Calculated properties

When substitutional S on Si sites at the WSi2(110)/TiN(111) interface (tetragonal WSi2, Ti-terminated TiN) (Γ = 1/0.71 atoms/nm², 4:9 interface supercell, twisted by 0.2°, TiN lattice strained 1.2% and 0.4%) is calculated with r2SCAN meta-GGA (remark: not checked against measurements; an idealized interface, with no sites tried inside the TiN; the conductor would break within itself first), the free-surface segregation energy from a substitutional site in bulk WSi2 (negative if bound) (solute on the TiN fracture surface) is -4.73 eV.
We ran r2SCAN meta-GGA on As substituting for Si at the coincidence interface of tetragonal WSi2(110) with Si-terminated 3C-SiC(111) (one solute atom per 0.71 nm², matched at 4:9 surface cells, rotated by 0.2°, SiC strained by -1.7% and -2.5%) (remark: not checked against measurements; an idealized interface, with no sites tried inside the SiC; includes a transfer of charge that parted faces wouldn't have) and found that its free-surface segregation energy from a substitutional site in bulk WSi2 (negative if bound) (solute on the SiC fracture surface) is -2.43 eV.
We ran r2SCAN meta-GGA on B substituting for Si at the coincidence interface of tetragonal WSi2(110) with Ta-terminated WC-type TaN(0001) (one solute atom per 0.71 nm², matched at 4:9 surface cells, rotated by 0.2°, TaN strained by 3.1% and 2.3%) (remark: not checked against measurements; an idealized interface, with no sites tried inside the TaN; the host has moments that may be an artifact; the conductor would break within itself first) and found that its free-surface segregation energy from a substitutional site in bulk WSi2 (negative if bound) (solute on the TaN fracture surface) is -0.68 eV.